Calculated properties

When HgGaAlSiAs4 (space group I-4, #82) (wavelength: 940, thickness: 600, diameter: 5, bias: 1.2, gap: HSE06, bands: hse06) is calculated with a photodiode's simulation (drift-diffusion, with HSE06's gap and carriers and r2SCAN's spectrum), the photodiode bandwidth is 70.27 GHz, the quantum efficiency at 940 nm is 65 %, the bandwidth-efficiency product is 45.82 GHz and the saturation current density is 28819.8 A/cm².
When Cs2SnP2 (space group Ibam) is calculated with DFT (r2SCAN), the formation energy is -0.51 eV per atom.